Calculated properties

1. interface of Al$_x$Ga$_{1-x}$N (x = 0.1875) with In$_x$Al$_{1-x}$N (x = 0.3125) on a (0001) GaN substrate: HSE06+SOC (remark: the electron barrier from the first layer into the second missed its lab check) computed E$_g$(second layer) 3.204 eV
2. interface of In$_{0.0625}$Al$_{0.75}$Ga$_{0.1875}$Sb with In$_x$Ga$_{1-x}$Sb (x = 0.375) on a (110) AlSb substrate: HSE06+SOC computed E$_g$(second layer) 0.348 eV